Calculated properties

| Compound | System | Functional | Remark | Minimum C-Ru distance between adsorbate C and surface Ru [Å] |
|---|---|---|---|---|
| CoCp(CO)2 adsorbed on bare Ru(0001) | 0.99 intact molecules per nm² | vdW-DF2 | at best metastable, as a reacted form is lower in r2SCAN+rVV10 | 2.17 |